Computed values

compound, system, functional, remark, lower limit of log10 of the uptake rate on Pt(111) over that on SiO2 (150 °C), lower limit of log10 of the uptake rate on Pt(111) over that on SiO2 (250 °C), lower limit of log10 of the uptake rate on Pt(111) over that on SiO2 (350 °C), upper limit of log10 of the uptake rate on Pt(111) over that on SiO2 (150 °C), upper limit of log10 of the uptake rate on Pt(111) over that on SiO2 (250 °C), upper limit of log10 of the uptake rate on Pt(111) over that on SiO2 (350 °C)
"pair of bare Pt(111) and, as its reference, amorphous SiO2 with 4.1 OH/nm²", "initial uptake of bis(ethylbenzene)molybdenum with no inhibitor, precursor at 10 Pa", transition-state theory on optB88-vdW//r2SCAN+rVV10 (no better than guessing on published processes), "r2SCAN+rVV10 missed its lab check on sticking probabilities; first steps on ideal surfaces, not a film's selectivity; one patch of a glass that a learned potential made; the limits are for a further step that takes 1 s or no time; the slab has a lower form; this approach missed its lab check on selectivity; uptake on Pt(111) may be too high; uptake on SiO2 is rough", 0.0, 2.0, 2.6, 3.2, 6.3, 8.4